DFT results

DFT (PBEsol) gives the band of the O-H stretch of weakly hydrogen-bonded OH bonded to Al (one mode per cell) at the reacting site after the step O-H* + MoO2Cl2 → O-MoO2Cl* + HCl on (10-10) surface of AlN with one OH group bonded to each outermost aluminum and one hydrogen atom to each outermost nitrogen (A_cell = 0.9 nm²) (remark: not checked against measurements; the product may have lower forms) an IIR per cell (E ⊥ surface) of 16 km/mol.

r2SCAN on HSE06 geometries predicts that C on Si's site next to Ti on Si's site in beta-Si3N4 in P63/m (charge -3, spin 1/2, about C1 symmetry, nucleus: Si with 4 N at 1.67 to 1.76 Å, 3.32 Å from the atom with the most spin) has a spin-up minus spin-down electron count in the atom's Voronoi cell of 0.006 electrons.

HSE06 (partly with r2SCAN force constants) + T-matrix and Boltzmann transport gives the Pt_{i} defect in 4H-carborundum (direction-averaged, 4H stacking, uncharged defect) (remark: the same calculation in r2SCAN missed its lab check; from a small supercell, whose images affect the defect strongly) a phononic thermal conductivity at 300 K with 1 × 10¹⁷ defects per cubic centimeter of 464 W/m·K, a 300 K lattice thermal conductivity at a defect density of 1E18 cm-3 of 417 W/m·K, a kL (300 K, defect conc. 1e19 cm⁻³) of 270 W/m·K and a lattice thermal conductivity at 300 K for a defect concentration of 1 × 10²⁰ cm⁻³ of 98.6 W/m·K.

DFT-LDA gives a bilayer of MoSSe (Se-Mo-S from the bottom) on MoSSe (S-Mo-Se from the bottom) in AbA AbA stacking (under a vertical pressure of 4 GPa, sites lettered from the bottom, anions in capitals) (remark: not checked against measurements) a GSFE (enthalpy) w.r.t. AbA BcB stacking of 205.45 meV per unit cell and an interlayer distance between facing atomic planes of 3.400 Å.

DFT (PBEsol) predicts that a single Cu adatom on two layers of pseudomorphic Co on Rh(111) (remark: the added element's arrangement is assumed) has an E_hcp − E_fcc of -0.029 eV.

r2SCAN meta-GGA predicts that B migration by the interstitial mechanism in Ti2AlN in P63/mmc (at the highest saddle for diffusion in three dimensions, B next to 2 N) has a Bader charge on B of 0.89 e and a B Bader volume of 4.9 Å3.

r2SCAN meta-GGA predicts that nitrogen on the oxygen site near the interface of SiO2 on polar-face GaN (amorphous SiO2 on GaN(000-1) (N face), interface no. 2, 2.6 Å from the interface into the SiO2, site with 2 Si nearest neighbours) (remark: one site in one model; includes a wider rearrangement of the stack; not converged with the cell's size; the same calculation in HSE06 missed its lab check) has an effective correlation energy U (negative for negative-U behavior), charge state +1 of 0.46 eV.

harmonic transition-state theory on rev-vdW-DF2 gives Si2H6* dissociating to SiH3SiH2* + H* on Ni/Si-terminated NiSi(111) at 0.6 iPr-dad/nm² (1.54 nm² cell, iPr-dad: 1,4-diisopropyl-1,4-diazabutadiene) (remark: this method missed its lab check on clean surfaces' barriers) a log10 of the backward rate constant in site⁻¹ s⁻¹ at 300 °C and unit coverages of 1.2 and a log10 of the reactive sticking probability at 300 °C, assuming no blocking by the layer of -0.2.